* HfSnS2Te2 (space group P3m1), +3% uniaxial strain along [11-20], other dimensions held: r²SCAN+D3(BJ) mean distance to the closest neighbouring atom 2.685 Å, shortest bond length from S to its first coordination sphere 2.551 Å, distance from sulfur to the furthest atom in its first coordination sphere 2.670 Å
* In4Al3P6Sb (space group Cm), +1.5% shear strain between [001] and [010]: hybrid DFT (HSE06) mean distance to the closest neighbouring atom 2.440 Å, shortest bond length from Al to its first coordination sphere 2.365 Å, distance from aluminum to the furthest atom in its first coordination sphere 2.609 Å
* Pd3Zn (space group P-6m2), on the lattice of Cu3Zn: DFT (r2SCAN) mean distance to the closest neighbouring atom 2.488 Å, avg. NN distance at the Pd site (12 neighbors) 2.584 Å
* Rb2SnTeO6 (space group R3), on the lattice of K2SnTeO6: DFT (r2SCAN) mean distance to the closest neighbouring atom 2.086 Å, avg. NN distance at the Rb site (6 neighbors) 2.747 Å
* CuIn2SbSe2 (space group I-4m2), on the lattice of CuIn2AsSe2: DFT (r2SCAN) mean distance to the closest neighbouring atom 2.516 Å, avg. NN distance at the Sb site (4 neighbors) 2.716 Å
* Nb4Mo3Pt (space group Pmmm), +4.5% biaxial strain in the (001) plane, other dimensions held: DFT (r2SCAN) mean distance to the closest neighbouring atom 2.800 Å, shortest bond length from Pt to its first coordination sphere 2.862 Å, distance from platinum to the furthest atom in its first coordination sphere 3.407 Å
* CuHgTlTe3 (space group Cm), on the lattice of CuHgInTe3: DFT (r2SCAN) mean distance to the closest neighbouring atom 2.649 Å, avg. NN distance at the Tl site (4 neighbors) 2.885 Å
* SrZn4Si3 (space group P4/mmm), on the lattice of CaZn4Si3: DFT (r2SCAN) mean distance to the closest neighbouring atom 2.560 Å, avg. NN distance at the Sr site (16 neighbors) 3.251 Å
* Rb2FCl (space group R-3m), on the lattice of Cs2FCl: hybrid DFT (HSE06) mean distance to the closest neighbouring atom 3.205 Å, avg. NN distance at the Rb site (6 neighbors) 3.273 Å
* Hf4AsN2S (space group P-6m2), on the lattice of Hf4AuN2S: DFT (r2SCAN) mean distance to the closest neighbouring atom 2.391 Å, avg. NN distance at the As site (6 neighbors) 2.749 Å
* Ge2CN4 (space group Aea2), on the lattice of Si2CN4: DFT (r2SCAN) mean distance to the closest neighbouring atom 1.547 Å, avg. NN distance at the Ge site (4 neighbors) 1.811 Å
* hexagonal diamond Si, +2% biaxial strain in the (11-20) plane, other dimensions held: hybrid DFT (HSE06) mean distance to the closest neighbouring atom 2.374 Å, shortest bond length from Si to its first coordination sphere 2.374 Å, distance from silicon to the furthest atom in its first coordination sphere 2.410 Å
* CsSrInBr6 (space group P312), on the lattice of CsSrInCl6: DFT (r2SCAN) mean distance to the closest neighbouring atom 2.781 Å, average first-shell bond length around the Br site 2.671 Å
* KMgSb (space group P4/nmm), on the lattice of KCdSb: DFT (PBEsol) mean distance to the closest neighbouring atom 3.138 Å, avg. NN distance at the Mg site (4 neighbors) 2.912 Å
* 1T-PtSe2, +0.75% shear strain between [11-20] and [0001]: r²SCAN+D3(BJ) mean distance to the closest neighbouring atom 2.512 Å, shortest bond length from Pt to its first coordination sphere 2.512 Å, distance from platinum to the furthest atom in its first coordination sphere 2.514 Å
* PtPdAgGa (space group P4mm), on the lattice of PtPdAgAl: DFT (r2SCAN) mean distance to the closest neighbouring atom 2.657 Å, avg. NN distance at the Ga site (12 neighbors) 2.689 Å
* VAg (space group P4/nmm), on the lattice of TiAg: DFT (r2SCAN) mean distance to the closest neighbouring atom 2.729 Å, avg. NN distance at the V site (12 neighbors) 2.816 Å
* Hf2Ti2C (space group P-3m1), on the lattice of Hf2Ti2O: DFT (r2SCAN) mean distance to the closest neighbouring atom 2.463 Å, avg. NN distance at the C site (6 neighbors) 2.228 Å
* Zr2AlC (space group R3m), on the lattice of Ti2AlC: DFT (r2SCAN) mean distance to the closest neighbouring atom 2.328 Å, avg. NN distance at the Zr site (3 neighbors) 2.176 Å
* YVO4 (space group P2/c), on the lattice of InVO4: DFT (PBEsol) mean distance to the closest neighbouring atom 1.807 Å, avg. NN distance at the Y site (6 neighbors) 2.277 Å
* InAl2N3 (space group Cc), on the lattice of GaAl2N3: DFT (r2SCAN) mean distance to the closest neighbouring atom 1.864 Å, avg. NN distance at the In site (4 neighbors) 2.079 Å
* In2Ga4PAs5 (space group Pmm2), -3.6% uniaxial strain along [001], other dimensions held: hybrid DFT (HSE06) mean distance to the closest neighbouring atom 2.429 Å, shortest bond length from Ga to its first coordination sphere 2.350 Å, distance from gallium to the furthest atom in its first coordination sphere 2.448 Å
* PbZn3Se2Te2 (space group Cm), on the lattice of CdZn3Se2Te2: hybrid DFT (HSE06) mean distance to the closest neighbouring atom 2.517 Å, avg. NN distance at the Pb site (4 neighbors) 2.874 Å
* ScInCdSe3 (space group Cmcm), on the lattice of ScInZnSe3: DFT (PBEsol) mean distance to the closest neighbouring atom 2.678 Å, avg. NN distance at the Cd site (4 neighbors) 2.578 Å